r2SCAN predicts that Ni7Sn2GeAs2 (space group I4/mmm) has a highest ν_NQR(As) of 40.8 MHz.
r2SCAN+rVV10 gives Ba2ScHfS6 (space group Fm-3m) a highest ν_NQR(S) of 2.38 MHz.